We ran GGA-PBEsol on Cu diffusion in Ru (bulk) (remark: the same calculation in r2SCAN missed its lab check) and found that its energy of the substitutional Cu above the most stable state of Cu there is 0.00 eV and its energy of the pair of substitutional Cu and a vacancy on Ru sites above the most stable state of Cu there is 2.84 eV.